Simulation summary

When PtSnO4 in P2/m is calculated with the Wannier-Mott model (r2SCAN, capped by the Bethe-Salpeter equation) (remark: by the Wannier-Mott model), the computed exciton binding energy E_b accounted for in the optical band gap is 0.24 eV.
We ran harmonic phonons (r2SCAN+U, with PBEsol+U's Born charges) on LiV(HAsO4)(AsO4) in Pc (element: O) and found that its square root of the one-axis MSD of oxygen atoms at 0 K calculated with r²SCAN+U is 0.0611 Å and its square root of the one-axis MSD of oxygen atoms at 298 K calculated with r²SCAN+U is 0.104 Å.